Calculated properties

[GFN1-xTB (tight binding)] Nb₁₀V (C2/m): average volume per atom = 18.1 A^3/atom